First-principles data

When the complex formed by a substitutional manganese impurity at the gallium site and a missing gallium atom in hexagonal gallium(III) nitride (spin state with total moment 4 μB for defect charge +1 and 5 μB for defect charge 0) is calculated with HSE06 hybrid DFT (remark: the spin is unsure), the donor level (0/+) above Ev is 0.97 eV and the donor ionization energy (0/+) is 2.25 eV.
When a substitutional aluminum impurity at the hafnium site in hafnia [#29] is calculated with DD-RSH-CAM (remark: this method missed its lab check), the transition level (-/+) above Ev is 2.05 eV and the transition level (-/+) below Ec is 5.05 eV.
When an interstitial Ru impurity in a-Si:H with hydrogen concentration of 10 at.% (most stable site in each amorphous cell, cell-averaged) is calculated with PBEsol on r2SCAN geometries (remark: not checked against measurements; a learned potential made the glass; an electronic state is unsure; charge or spin leaves the guest in some cells; inside a band), the double donor level (+/2+) above Ev is -0.13 eV.
We ran rev-vdW-DF2 on S vacancy in freestanding monolayer GaS (remark: such values missed their lab check) and found that its double donor level (+/2+) above Ev is -0.54 eV, its double donor level (+/2+) below Ec is 2.97 eV, its ε(+2/+1) − E_vac is -6.99 eV, its donor level (0/+) above Ev is 0.03 eV, its donor ionization energy (0/+) is 2.40 eV and its ε(+1/0) − E_vac is -6.42 eV.
When a vacancy of Mo in free-standing monolayer MoSSe (Janus 2H) is calculated with dielectric-dependent range-separated hybrid r2SCAN (remark: such values missed their lab check), the double acceptor level (2-/-) above Ev is 2.32 eV, the double acceptor level (2-/-) below Ec is 0.28 eV and the ε(-1/-2) − E_vac is -4.02 eV.
When Bi on Sn's site in free-standing monolayer 1T-SnS2 is calculated with dielectric-dependent range-separated hybrid r2SCAN (remark: the defect holds the carrier little better than the perfect sheet does; such values missed their lab check), the double donor level (+/2+) above Ev is 0.05 eV, the double donor level (+/2+) below Ec is 3.53 eV and the ε(+2/+1) − E_vac is -7.97 eV.
When SiC (6H, P63mc) is measured, the defect level above the valence band is 420 meV (for Be, 300 to 1000 K, acceptor, Hall data) and the defect level above the valence band is 0.6 eV (for Be, acceptor, one of several levels listed). When a substitutional beryllium impurity at the carbon site in 4H-silicon carbide (C(k) site, total magnetization 2 μ_B (q = 0) and 1 μ_B (q = -1)) is calculated with HSE06 hybrid DFT (remark: the same atoms are lower as another defect; the spin is unsure), the acceptor ionization energy (-/0) is 1.65 eV and the acceptor level (-/0) below Ec is 1.49 eV.
We ran r2SCAN+rVV10 on OH group replacing one Se atom in a suspended 1T-PtSe2 monolayer (remark: such values missed their lab check) and found that its donor level (0/+) above Ev is 0.75 eV, its donor ionization energy (0/+) is 0.82 eV, its ε(+1/0) − E_vac is -5.20 eV, its acceptor ionization energy (-/0) is 1.41 eV, its acceptor level (-/0) below Ec is 0.16 eV and its ε(0/-1) − E_vac is -4.54 eV.
We ran r2SCAN+rVV10 with HSE06 band edges on iron in an interstitial position in 2H-tungsten diselenide (remark: a lower state may be missing; less sure for a partly filled d or f shell) and found that its donor level (0/+) above Ev is 1.03 eV, its donor ionization energy (0/+) is 0.47 eV, its acceptor ionization energy (-/0) is 1.36 eV and its acceptor level (-/0) below Ec is 0.15 eV.
We ran r2SCAN+rVV10+SOC on Al_S point defect in suspended monolayer 2H-WS2 (remark: its spin or shape changed in this method; such values missed their lab check) and found that its double acceptor level (2-/-) above Ev is 2.25 eV, its double acceptor level (2-/-) below Ec is -0.54 eV and its ε(-1/-2) − E_vac is -3.47 eV.
We ran DD-RSH-CAM on interstitial Zn in alpha-GeTe [R3m] (remark: a lower state may be missing; spin-orbit coupling matters here, and is left out; this method missed its lab check) and found that its transition level (0/2+) above Ev is 0.34 eV and its transition level (0/2+) below Ec is 0.21 eV.
We ran HSE06 hybrid DFT on a substitutional rhenium impurity at the silicon site in β-silicon nitride [#176] (spin state with total moment 1 μB for defect charge -2 and 0 μB for defect charge -3) (remark: one charge is never the lowest (negative U)) and found that its triple acceptor level (3-/2-) above Ev is 3.73 eV and its triple acceptor level (3-/2-) below Ec is 2.04 eV.